DFT results

| Crystal | Symmetry | System | Method | Remark | Result |
|---|---|---|---|---|---|
| zinc blende AlP | F-43m, No. 216 | neutral P vacancy (V(P)), 54-atom supercell | DFT-HSE06 | doubtful | net spin moment of the cell 1 μB |
| monoclinic ordered Ge0.25Si0.75O2 | C2, No. 5 | neutral Si vacancy (V(Si)) (site 2 of 2), 24-atom supercell | DFT-PBEsol | - | net spin moment of the cell 4 μB; largest spin moment on one atom 0.768 μB |
| wolframite-type MnMoO4 | - | In atom occupying a Mn lattice site (In(Mn)), sublattice concentration 1/4 | DFT-r2SCAN | not the ground state; doubtful: the moment doesn't fit the electron count, so bands are partly filled on this k-mesh | net spin moment of the cell 14.92 μB; largest spin moment on one atom 4.329 μB |
| rhombohedral GeC | R3m, No. 160 | neutral Ge vacancy (V(Ge)) (site 4 of 5), 30-atom supercell | DFT (LDA) | doubtful: the moment doesn't fit the electron count, so bands are partly filled on this k-mesh | net spin moment of the cell 1.686 μB; largest spin moment on one atom 0.656 μB |
| rhombohedral ordered Mg0.5Zn0.5O | R-3m, No. 166 | Cu atom occupying a Zn lattice site (Cu(Zn)), +1% (0001) biaxial strain ({111} of the parent cubic lattice), 1 out of 7 replaced | DFT-PBE | - | net spin moment of the cell 0.998 μB; largest spin moment on one atom 0.590 μB |
| Ga2AlAs3 | P3m1 | neutral As vacancy (next to 1 Al and 3 Ga), 24-atom cell | PBEsol+D3(BJ) | doubtful | net spin moment of the cell 0.142 μB; largest spin moment on one atom 0.016 μB |
| rhombohedral BaSr2P2O8 | R-3m, No. 166 | Y atom occupying a Sr lattice site (Y(Sr)), sublattice concentration 1/4 | DFT-PBE | - | net spin moment of the cell 1 μB |
| CaF2 | Fm-3m | neutral F vacancy, 24-atom cell | PW91 | - | net spin moment of the cell 1 μB; largest spin moment on one atom 0.038 μB |